Computed values

chlorine incorporated in place of oxygen in a low-density amorphous InGaZnO4 network (mass density 4.75 g/cm³), oxygen site, original nearest neighbors: Zn 2.06 Å, In 2.07 Å, In 2.09 Å / HISS (remark: a learned potential made the glass; not checked against measurements; one site in one model; the ion has left its site, so it's more like an interstitial near a neutral vacancy) / Ec − ε(-/+): 0.26 eV